PBEsol on r2SCAN geometries run on Si₂Ta (P6₂22), Fe replacing Ta at a stacking fault with (0001) fault plane, R = 1/6[21̄1̄0] (remark: not checked against measurements; this method finds another magnetic state) finished: ΔE_seg (site adjacent to the fault plane, nearest position, negative = segregation favored) = 0.422 eV, E_seg at the most stable site near the fault, negative for binding = -0.137 eV